Calculated properties

Ge5Sn [P2/m, monoclinic], neutral vacant Ge site (site 1 of 5), 24-atom cell by GGA-PBEsol -> density of states within about 0.4 eV of the Fermi level 0.242 states/eV per atom
W2MoGeSi5 [Cm, monoclinic], neutral vacant Si site (next to 3 Ge, 1 Mo, 2 Si and 4 W), 27-atom cell by r²SCAN -> density of states within about 0.4 eV of the Fermi level 0.356 states/eV per atom
GeSi7 [R3], N substituting for Ge, 1 in 4 by WC -> density of states within about 0.4 eV of the Fermi level 0.192 states/eV per atom
C15 TiCo2 [Fd-3m, cubic], substitutional vanadium on the Ti site, 1 in 8 by WC -> density of states within about 0.4 eV of the Fermi level 1.431 states/eV per atom, largest spin moment on one atom 0.004 μB
RhCuAl6 [P4/mmm] by r²SCAN (remark: doubtful) -> density of states within about 0.4 eV of the Fermi level 0.380 states/eV per atom
SrCuP [P63/mmc, hexagonal], neutral vacant Cu site, 24-atom cell by GGA-PBEsol -> density of states within about 0.4 eV of the Fermi level 0.183 states/eV per atom
HfZrSe2Te2 [P3m1], Bi substituting for Te (next to 3 Zr), 25% Bi by PBE+D3(BJ) -> density of states within about 0.4 eV of the Fermi level 0.325 states/eV per atom
HfWN2 [Pmm2, orthorhombic], substitutional S on the N site (next to 4 Hf and 2 W), 1 in 16 by GGA-PBEsol -> density of states within about 0.4 eV of the Fermi level 0.126 states/eV per atom
WMoP3As [Cm, monoclinic], substitutional Se on the As site, 25% Se by AM05 -> density of states within about 0.4 eV of the Fermi level 0.393 states/eV per atom
Ti3Cr3Al2C4 [P3m1, trigonal] by LDA -> density of states within about 0.4 eV of the Fermi level 0.703 states/eV per atom, spin polarisation near the Fermi level 19.46 %, largest spin moment on one atom 1.075 μB
Cu2Cd5 [P63/mmc, hexagonal], neutral H interstitial defect, 28-atom cell by r²SCAN -> density of states within about 0.4 eV of the Fermi level 0.224 states/eV per atom
Nb2C [P-3m1, trigonal], substitutional Ti on the Nb site, 1 in 18 by GGA-PBE -> density of states within about 0.4 eV of the Fermi level 0.529 states/eV per atom